DFT results

Q: What does r²SCAN+rVV10 give for Hf0.5Zr0.5O2 in the tetragonal P42/nmc structure with Dy replacing 18.8% of the cations, charge-balanced by vacancies on 4.69% of the O sites (fully relaxed, single Hf13Zr13Dy6O61 SQS) (remark: the tetragonal cell is distorted, and is tetragonal only on average; nearer to cubic than to tetragonal)?
A: The effective coordination number of O is 3.5 and the mean bond length of O is 2.170 Å.

Task: estimate the rev-vdW-DF2 result for a MoSe2/WSe2/MoSe2 sandwich structure in the AbA/BcB/CbC configuration (bottom/middle/top) (registry given bottom first, anions in caps, strained to a shared lattice constant a) (remark: not checked against measurements).
Answer: spacing between the facing atomic planes of layers 1 and 2 (from the bottom) 3.173 Å and spacing between the facing atomic planes of layers 2 and 3 (from the bottom) 3.169 Å

Q: What does transition-state theory on r²SCAN+rVV10 give for tetrakis(dimethylamido)hafnium adsorbed on a full inhibitor layer of butyltrihydroxysilane (bound by Si(nBu)(OH)3 + H* → SiC4H11O2* + H2O; 2.8 per nm²), less one molecule per cell, on amorphous SiO2 with 4.1 OH per nm² (1.45 nm² cell, gas at 10 Pa) (remark: not checked against measurements; a better pose may have been missed; one patch of a glass that a learned potential made; the slab has a lower form; with estimated vibrations)?
A: The log10 of the equilibrium fractional coverage by the intact molecule, ignoring reactions (250 °C) is -8.5.

Task: estimate the DFT-PBEsol result for the RP-type layered perovskite Sr2HfO4 ((001) film, 0% epitaxial strain, P42/ncm phase, ideal RP cell axes, a ≤ b) (remark: the same calculation in r2SCAN+rVV10 missed its lab check; r2SCAN+rVV10 missed a lab check of how strain shifts anatase's soft mode).
Answer: soft-mode frequency along a 131 cm-1, soft-mode frequency along b 131 cm-1, soft-mode frequency along c 156 cm-1, soft-mode share of the ionic permittivity along a 0.12, soft-mode share of the ionic permittivity along b 0.12 and soft-mode share of the ionic permittivity along c 0.23